Simulation summary

Within band alignment in G0W0 (on r2SCAN's bands), the (11-20) InGeAsO$_6$ surface (P312, No. 149) is found to have an ionisation energy by G0W0 of 9.98 eV and an electron affinity by G0W0 at the most stable face of 5.41 eV. The (01-12) surface of MgHgO2 (R-3m) was studied in band alignment in G0W0 (on r2SCAN's bands), where its ionisation energy by G0W0 equals 7.17 eV.